[ωB97X-D3(BJ)] gaseous Ti(SiH3)(OMe)3⁻, doublet, anion of: trimethoxo(silyl)titanium: largest O–Ti–Si bond angle = 108 degrees